DFT results

When rhombohedral InAlAsSb(11-20) (R3m, no. 160) (slab thickness = 8.8 Å) is calculated with PBE, the IP is 4.9 eV.

When B2 MgAu(110) (slab thickness = 11.5 Å) is calculated with PBE (remark: doubtful: it includes the strain energy of another functional's geometry), the surface formation energy is 0.8 J/m².